PbSnTe$_2$ (P2/m) was studied in r²SCAN, where its energy relative to the ordered C2/m structure equals 2.744 meV/atom. Within PBEsol+D3(BJ), Ba$_2$OHI (P$\bar{1}$) (ordering with P$\bar{1}$ symmetry, 43% of pairs unlike) (remark: doubtful: it includes the strain energy of another functional's geometry) is found to have an energy relative to the ordered C2/m structure of 4.204 meV/atom.